First-principles data

## gaseous WO2Et2, name: diethyldioxotungsten
ωB97M-V//ωB97X-D3(BJ) results
remark: not checked against measurements
vertical ionization energy: 10.29 eV
adiabatic ionization energy (the cation is rearranged): 9.49 eV
vertical electron affinity: 0.73 eV
adiabatic electron affinity: 1.34 eV
anion vertical detachment energy: 2.02 eV

## gaseous InBr3(OMe2), name: tribromo(dimethyl ether)indium
PBE0-D3(BJ)//ωB97X-D3(BJ) results
remark: not checked against measurements
vertical ionization energy: 9.76 eV
adiabatic ionization energy: 9.25 eV
vertical electron affinity: 0.51 eV
adiabatic electron affinity (the anion is in loosely held pieces): 1.77 eV
anion vertical detachment energy (the anion is in loosely held pieces): 3.45 eV

## gaseous CF3CO, name: trifluoroacetyl radical
CCSD(T)//ωB97X-D3(BJ) results
remark: not checked against measurements
vertical ionization energy: 9.86 eV
vertical electron affinity: 0.93 eV
anion vertical detachment energy: 2.03 eV

## gaseous SiCl2(OH)2, name: dichlorodihydroxysilane
CCSD(T)//ωB97X-D3(BJ) results
remark: not checked against measurements
vertical ionization energy: 11.85 eV
adiabatic ionization energy: 11.14 eV
adiabatic electron affinity: 0.07 eV
anion vertical detachment energy: 2.80 eV

## gaseous GeBr, name: bromogermylidyne radical
CCSD(T)//ωB97X-D3(BJ) results
remark: not checked against measurements
vertical ionization energy: 7.41 eV
adiabatic ionization energy: 7.31 eV
vertical electron affinity: 1.23 eV
adiabatic electron affinity: 1.40 eV
anion vertical detachment energy: 1.54 eV

## gaseous Bi(NMe2)3, name: tris(dimethylamido)bismuth
PBE0-D3(BJ)//ωB97X-D3(BJ) results
remark: not checked against measurements
vertical ionization energy: 6.98 eV
adiabatic ionization energy: 6.71 eV
adiabatic electron affinity: 0.20 eV
anion vertical detachment energy: 1.60 eV

## gaseous RuCl3(OH), name: trichloro(hydroxo)ruthenium
r²SCAN-D4//ωB97X-D3(BJ) results
remark: not checked against measurements
vertical ionization energy: 9.04 eV
adiabatic ionization energy: 8.97 eV
vertical electron affinity: 2.36 eV
adiabatic electron affinity: 3.79 eV
anion vertical detachment energy: 3.98 eV

## gaseous ClNO2, name: nitryl chloride
r²SCAN-D4//ωB97X-D3(BJ) results
remark: not checked against measurements
vertical ionization energy: 11.80 eV
adiabatic ionization energy (the cation is in loosely held pieces): 10.98 eV
vertical electron affinity: 0.46 eV
adiabatic electron affinity (the anion is much stretched): 2.59 eV
anion vertical detachment energy (the anion is much stretched): 3.70 eV

## gaseous Sn(OH)(acac), name: (acetylacetonato)(hydroxo)tin
PBE0-D3(BJ)//ωB97X-D3(BJ) results
remark: not checked against measurements
vertical ionization energy: 8.77 eV
adiabatic ionization energy: 8.10 eV
vertical electron affinity: 0.24 eV
adiabatic electron affinity: 0.63 eV
anion vertical detachment energy: 1.04 eV

## gaseous Nb(NtBu)Br3, name: tribromo(tert-butylimido)niobium
PBE0-D3(BJ)//ωB97X-D3(BJ) results
remark: not checked against measurements
vertical ionization energy: 9.35 eV
adiabatic ionization energy: 8.97 eV
vertical electron affinity: 1.32 eV
adiabatic electron affinity: 1.81 eV
anion vertical detachment energy: 2.20 eV

## gaseous SiOFBr, name: bromofluorooxosilicon
PBE0-D3(BJ)//ωB97X-D3(BJ) results
vertical ionization energy: 11.24 eV
adiabatic ionization energy: 10.76 eV

## gaseous MoMeCl2, name: dichloro(methyl)molybdenum
B2GP-PLYP-D3(BJ)//ωB97X-D3(BJ) results
remark: not checked against measurements
vertical ionization energy: 8.50 eV
adiabatic ionization energy: 8.29 eV
vertical electron affinity: 1.36 eV
adiabatic electron affinity: 2.05 eV
anion vertical detachment energy: 2.60 eV

## gaseous SeH(OiPr), name: hydrido(isopropoxo)selenium
PBE0-D3(BJ)//ωB97X-D3(BJ) results
remark: not checked against measurements
vertical ionization energy: 8.93 eV
adiabatic electron affinity: 0.71 eV
anion vertical detachment energy: 2.24 eV

## gaseous S(OMe)2, name: dimethoxosulfur
r²SCAN-D4//ωB97X-D3(BJ) results
remark: not checked against measurements
vertical ionization energy: 8.49 eV
adiabatic ionization energy: 7.94 eV
adiabatic electron affinity: 0.39 eV
anion vertical detachment energy: 2.30 eV

## gaseous AlHMeCl, name: chlorohydrido(methyl)aluminium
r²SCAN-D4//ωB97X-D3(BJ) results
remark: this method's mean absolute error is over its lab check's limit
vertical ionization energy: 10.14 eV

## gaseous InMeF, name: fluoro(methyl)indium
r²SCAN-D4//ωB97X-D3(BJ) results
remark: not checked against measurements
vertical ionization energy: 8.24 eV
adiabatic ionization energy: 7.26 eV
vertical electron affinity: 1.45 eV
adiabatic electron affinity: 1.78 eV
anion vertical detachment energy: 1.92 eV

## gaseous FeI2(CO)4, name: tetracarbonyldiiodoiron
ωB97M-V//ωB97X-D3(BJ) results
remark: not checked against measurements
vertical ionization energy: 8.73 eV
adiabatic ionization energy (the cation is rearranged): 8.17 eV
adiabatic electron affinity: 2.38 eV

## gaseous Al(MeCp), name: (methylcyclopentadienyl)aluminium
ωB97M-V//ωB97X-D3(BJ) results
remark: not checked against measurements
vertical ionization energy: 7.89 eV
adiabatic ionization energy: 7.55 eV

## gaseous IrCl3(NH2), name: amidotrichloroiridium
B2GP-PLYP-D3(BJ)//ωB97X-D3(BJ) results
remark: not checked against measurements; spin-contaminated
vertical ionization energy: 9.64 eV
adiabatic ionization energy: 8.58 eV
vertical electron affinity: 3.52 eV

## gaseous 1,3-C4F6, name: hexafluoro-1,3-butadiene
B2GP-PLYP-D3(BJ)//ωB97X-D3(BJ) results
vertical ionization energy: 10.02 eV
adiabatic ionization energy: 9.04 eV

## gaseous SiCl2(CO), name: carbonyldichlorosilicon
B2GP-PLYP-D3(BJ)//ωB97X-D3(BJ) results
remark: not checked against measurements
vertical ionization energy: 9.51 eV
adiabatic ionization energy: 8.60 eV
vertical electron affinity: 0.36 eV
adiabatic electron affinity: 1.34 eV
anion vertical detachment energy: 1.89 eV

## gaseous tBuCOOH, name: pivalic acid
ωB97M-V//ωB97X-D3(BJ) results
vertical ionization energy: 10.27 eV
adiabatic ionization energy: 9.84 eV

## gaseous GaBr3(thf), name: tribromo(tetrahydrofuran)gallium
PBE0-D3(BJ)//ωB97X-D3(BJ) results
remark: not checked against measurements
vertical ionization energy: 9.52 eV
adiabatic ionization energy: 9.09 eV
adiabatic electron affinity (the anion is in loosely held pieces): 1.24 eV
anion vertical detachment energy (the anion is in loosely held pieces): 3.34 eV

## gaseous InH2(iPr), name: dihydrido(isopropyl)indium
r²SCAN-D4//ωB97X-D3(BJ) results
remark: not checked against measurements
vertical ionization energy: 8.53 eV
adiabatic ionization energy: 7.53 eV
vertical electron affinity: 0.36 eV
adiabatic electron affinity: 0.65 eV
anion vertical detachment energy: 1.25 eV